First-principles data

crystal, symmetry, system, functional, remark, result
Zn8Se7S, F-43m, "F on Se's site, site 24g at 0.5 0.25 0.25, in the growth that favours it most", r²SCAN with HSE06 band edges, -, formation energy with Fermi level at valence band top (charge +1) -0.14 eV; formation energy with Fermi level at valence band top (charge 0) 2.18 eV; formation energy with Fermi level at valence band top (charge -1) 3.74 eV
Sc2(CN2)3, R-3c, "interstitial Sc, in equilibrium with the phases into which the crystal would decompose", r²SCAN with HSE06 band edges, further charges may be stable, formation energy with Fermi level at valence band top (charge -3) 15.27 eV
Ta₄Co₅As₅, "I4̄, no. 82", "carbon substitutional on arsenic (C_{As}), 8g site at (0.09, 0.21, 0.75), under growth conditions most favorable to the defect", r²SCAN with HSE06 band edges, -, formation energy with Fermi level at valence band top (charge +1) 3.75 eV; formation energy with Fermi level at valence band top (charge 0) 4.32 eV; formation energy with Fermi level at valence band top (charge -1) 5.41 eV
α-SnSe, Pnma, "interstitial Sn, in the growth that favours it most", r²SCAN+rVV10 with HSE06 band edges, -, formation energy with Fermi level at valence band top (charge +4) 1.22 eV; formation energy with Fermi level at valence band top (charge +1) 1.80 eV; formation energy with Fermi level at valence band top (charge 0) 2.70 eV